Computed values

HSE06 predicts that the Ta_Hf-Y_Hf associate in hafnium(IV) oxide (Pca2_1, No. 29) (charge -1, spin 1/2, about C1 symmetry, nucleus: Hf with 7 O at 2.03 to 2.24 Å, 3.39 Å from the atom with the most spin) (remark: hardly checked against measurements for such a metal; the electron may be partly the host's own; the isotropic part lacks core polarization) has a ¹⁷⁷Hf Fermi contact hyperfine interaction of 8.02 MHz and a ¹⁷⁷Hf dipolar HFC A_dip (A∥ = A_iso + 2A_dip) of -0.29 MHz.
PBEsol on HSE06 geometries gives the Fe_Hf defect in zircon-type hafnium(IV) silicate (charge 0, spin 3, about C1 symmetry, nucleus: Hf with 8 O at 2.07 to 2.29 Å, 3.83 Å from the atom with the most spin) (remark: hardly checked against measurements for such a metal; the ground state is unsure; not a gapped ground state in this method; the isotropic part lacks core polarization) a ¹⁷⁷Hf Fermi contact hyperfine interaction of -1.93 MHz and a ¹⁷⁷Hf dipolar HFC A_dip (A∥ = A_iso + 2A_dip) of -0.12 MHz.
r2SCAN on HSE06 geometries predicts that the Hf_Al-H_i associate in aluminium nitride (charge +1, spin 1/2, about Cs symmetry, nucleus: Hf with 5 N at 2.03 to 2.92 Å and 1 H at 2.08 Å, part of the defect, 2.08 Å from the atom with the most spin) (remark: this charge is never the stable one; the isotropic part lacks core polarization) has a ¹⁷⁷Hf Fermi contact hyperfine interaction of -16.7 MHz and a ¹⁷⁷Hf dipolar HFC A_dip (A∥ = A_iso + 2A_dip) of 11.5 MHz.
PBEsol on HSE06 geometries gives the Y_Zr-V_O associate in ordered Hf0.5Zr0.5O2 (Pc, No. 7) (polar orthorhombic phase, Hf and Zr in alternate (001) planes, charge +2, spin 1/2, on the O site with 1 Hf and 2 Zr at a mean 2.11 Å, about C1 symmetry, nucleus: Hf with 7 O at 2.05 to 2.22 Å, 2.14 Å from the atom with the most spin) (remark: the isotropic part lacks core polarization) a ¹⁷⁷Hf Fermi contact hyperfine interaction of -17.3 MHz and a ¹⁷⁷Hf dipolar HFC A_dip (A∥ = A_iso + 2A_dip) of 0.41 MHz.